Calculated properties

We ran r2SCANh on the Zn(Al) defect in trigonal ordered Ga₀.₅Al₀.₅N (P3m1, No. 156) (11.1% Zn doping) (remark: doubtful) and found that its net spin magnetization integrated over the cell is 0.250 μB and its maximum local spin moment is 0.031 μB. When the V(Se)⁰ defect (site 2 of 3) in trigonal In₂Ga₂Se₃Te (P3m1, No. 156) (-3% biaxial epitaxial strain on (0001) (ordered-phase indexing), 32-atom simulation cell) is calculated with PBE+D3(BJ) (remark: doubtful), the net spin magnetization integrated over the cell is 0.215 μB and the maximum local spin moment is 0.011 μB. When the V(S)⁰ defect in trigonal HfZrSSe₃ (P3m1, No. 156) (biaxial ε_∥ = +0.75% on (0001), 24 atoms/cell) is calculated with PBE (remark: doubtful: the moment doesn't fit the electron count, so bands are partly filled on this k-mesh), the net spin magnetization integrated over the cell is 1.021 μB and the maximum local spin moment is 0.322 μB. When the S(Cl) defect in orthorhombic cesium chloride (Cmmm, No. 65) (6.25% S doping, -3% biaxial strain in the (110) plane) is calculated with PBE, the net spin magnetization integrated over the cell is 1 μB and the maximum local spin moment is 0.714 μB. We ran PBEsol on the Zn(Y) defect (site 2 of 2) in rhombohedral ScInY₂O₆ (R3, No. 146) (25% Zn doping) and found that its net spin magnetization integrated over the cell is 1 μB and its maximum local spin moment is 0.113 μB. When the V(S)⁰ defect in phase V sodium sulfate (supercell of 28 atoms) is calculated with BLYP, the net spin magnetization integrated over the cell is 6 μB and the maximum local spin moment is 1.231 μB. When the V(In)⁰ defect in CuPt-type In₀.₅Ga₀.₅As (supercell of 28 atoms) is calculated with PBE+D3(BJ) (remark: doubtful: the moment doesn't fit the electron count, so bands are partly filled on this k-mesh), the net spin magnetization integrated over the cell is 0.780 μB and the maximum local spin moment is 0.434 μB. When the Ge(P) defect (site 1 of 2) in triclinic CaFeP₂O₇ (P1̄, No. 2) (1 out of 8) is calculated with r²SCAN, the net spin magnetization integrated over the cell is 17 μB and the maximum local spin moment is 3.614 μB.